Calculated properties

Calculations on the band of the rock of NH2 bonded to Si (mixed with the Si-N stretch of NH2 bonded to Si; the lower in wavenumber of 2 such; 3 modes per cell) at the reacting site before the step N-H* + SiMe3(NMe2) → N-SiMe3* + HNMe2 on amorphous Si3N4 surface carrying 4.3 × 10¹⁴ NH2/cm² and 4.3 × 10¹⁴ NH/cm² (1.2 nm² supercell) with GGA-PBEsol (remark: such values missed their lab check in r2SCAN+rVV10; one small patch, and a learned potential made the glass) yield a harmonic band position averaged over modes with intensities as weights of 845 cm-1. With rev-vdW-DF2, we obtain for the band of the Si-O stretch of OH bonded to Si (mixed with the motion of the slab's own bonds; bend of OH bonded to Si; 5 modes per cell) at the reacting site before the step Hf-O-H* + TiCl4 → Hf-O-TiCl3* + HCl (earlier: HfCl4 binds at O-H and loses Cl as HCl, then H2O replaces the grafted group's Cl with OH, releasing HCl (three times)) on α-cristobalite SiO2(101) surface with 4.9 single silanol groups per nm² (1.6 nm² supercell) (remark: such values missed their lab check in r2SCAN+rVV10) a harmonic band position averaged over modes with intensities as weights of 916 cm-1. With rev-vdW-DF2, we obtain for the band of the skeletal bend at N bonded to two C and two Ru (mixed with the Hf-N stretch of N bonded to two C and Hf; motion of the slab's own bonds; the lower in wavenumber of 2 such; one mode per cell) at the reacting site after the step Hf(NMe2)4 → Hf(NMe2)3* + NMe2* on Ru(0001) covered by a quarter monolayer of hcp-hollow O in a (2×2) structure (1.0 nm² supercell) (remark: such values missed their lab check in r2SCAN+rVV10; the product may have lower forms) a ν̃_harm of 303 cm-1. Calculations on interstitial O next to interstitial O in HfO2 (Pca21) (charge -4, at a 3-fold site of O, C1 symmetry, further mode above the host's phonon bands: the only one, largest on an O with 3 Hf and 2 O as neighbours) with r²SCAN yield a ν_harm of 814 cm-1. With r²SCAN, we obtain for sulfur at the nitrogen position complexed with beryllium at the gallium position in wurtzite gallium nitride (P6_3mc) (charge 0, Cs symmetry, local vibrational mode: the 5th highest of 5, mostly of atoms other than the defect's Be, in a phonon gap) (remark: its lab check passed, but had no case like this) a ν_harm of 364 cm-1 and a vibrational frequency in the harmonic approximation with one sulfur-32 atom 2.14 Å from the defect's beryllium replaced by sulfur-34 of 359 cm-1. Calculations on the band of the rock of CH3 bonded to N (mixed with the bend of CH bonded to two C and Hf; antisymmetric N-C stretch of CH3 bonded to N; the 2nd highest in wavenumber of 3 such; 8 modes per cell) at the reacting site after the step HfCp(NMe2)3 → Hf(C5H5)(NMe2)2* + NMe2* on clean Si(100)-p(2×2) with buckled dimers (1.2 nm² supercell) with GGA-PBEsol (remark: the product may have lower forms) yield a harmonic band position averaged over modes with intensities as weights of 1101 cm-1. With PBEsol at r2SCAN's lattice, we obtain for an oxygen self-interstitial in B1 magnesium oxide (charge +1, C2h symmetry, local vibrational mode: the only one, mainly a stretch of O-O) (remark: its lab check passed, but had no case like this) a ν_harm of 1089 cm-1. With r2SCAN+rVV10, we obtain for the band of the antisymmetric Mo-N stretch of N bonded to two C and two Mo (mixed with the skeletal bend at N bonded to two C and two Mo; one mode per cell) at the reacting site before the step NMe2* → NMe* + CH3* (earlier: NMe2 is adsorbed alone) on bare molybdenum (110) substrate (1.1 nm² supercell) (remark: such values missed their lab check in r2SCAN+rVV10) a ν̃_harm of 397 cm-1 and an ω_harm (D in place of H) of 359 cm-1.